Calculated properties

formula, system, theory, remark, result
aqueous reaction H2O + [BF2(OH)(OSiH3)]⁻ → [BF2(OH)2]⁻ + SiH3(OH), "undissociated molecules at 1 mol/L in pure water, no explicit solvent", DLPNO-CCSD(T)/CBS//B3LYP-D4 plus ωB97M-V/SMD solvation, checked against only a few measurements, Gibbs energy of reaction at 25 °C 6.3 kJ/mol
an adatom of H on free-standing monolayer WSe2 (2H) under 2% biaxial tension, -, hybrid DFT (HSE06), the same atoms are lower as another defect; not checked against measurements, formation energy when neutral (from H2 gas) 1.97 eV